Simulation summary

At the r²SCAN+D3 level, berthierite (FeSb2S4) (Pnma) (remark: D3 may have made this false; in its own antiferromagnetic order) shows a magnetic moment per atom of 0.0 μB/atom. According to BLYP, CsCl-type LuIr has an Ir spin moment of 0.00 μ_B.